First-principles data

Within r2SCAN meta-GGA, Na2TiTeO6 in R3 is found to have a heat of formation of -2.13 eV atom⁻¹. Within HSE06 hybrid DFT, TlRbI2 in P4/mmm is found to have a calculated energy gap of 2.63 eV. In experiments on NaF (Fm-3m), the refractive index is 1.33 (average index). rock-salt sodium fluoride in Fm-3m was studied in r2SCAN, of the electrons alone, at long wavelengths, where its refraction index equals 1.347 and its optical anisotropy Δn equals 0.000. BiSrRbO3 in P63 was studied in r2SCAN meta-GGA, where its mass per unit volume equals 5.87 g/cm³, its energy above the lowest-energy combination of other phases equals 30 meV per atom and its E_coh per atom equals 4.18 eV atom⁻¹.